Calculated properties

crystal, symmetry, theory, remark, electron effective mass [m_e]
half-Heusler IrTiAs, No. 216, DFT-LDA, -, 0.57
Lu2SrS4, No. 227, SOGGA, -, 0.47
YInSc2N4, No. 99, r2SCAN meta-GGA, -, 0.31
LaKO2, No. 194, r2SCAN+D3(BJ)-ATM, -, 0.98
In3NaP2Te2, No. 115, GGA-PBEsol, doubtful: the gap is so narrow that the bands may be inverted, 0.08
ScIn3O4Cl2Br2, Fmm2, SCAN+rVV10, -, 0.36
TlSrKCl6, No. 149, GGA-PBEsol, -, 0.87
HgZnMgO3, No. 10, DFT-LDA, -, 0.31
La4S2TeSeH4, No. 12, HSE12, -, 0.32
AlLuLa2O6, No. 148, GGA-PBEsol, doubtful, 3.16
Sc2GeMoO8, No. 82, HSE06 hybrid DFT, -, 2.29
Zr2N2O, No. 139, r2SCAN meta-GGA, doubtful, 0.37
Sn4PbO9, No. 5, vdW-DF3-opt2, -, 1.61
MgB2SiN4, No. 121, DFT-LDA, -, 0.44
SnPbLi2S2Se2, No. 5, r2SCAN meta-GGA, -, 0.48
AlZnMgCuTe4, No. 82, GGA-PBEsol, -, 0.12